Computed values

When interstitial B at the Al3Sc(111)/Ti(0001) coincidence interface (A = 0.87 nm² per solute, coincidence lattice of 1:4 surface meshes, azimuthal rotation 0°, Ti strained by -1.6% and -1.6%) is calculated with r²SCAN (remark: not checked against measurements; an idealized interface, with no sites tried inside the Ti; a lower, rearranged form isn't counted; the conductor would break within itself first), the free-surface segregation energy from an interstitial site in bulk Al3Sc (negative if bound) (solute on the Ti fracture surface) is -1.84 eV.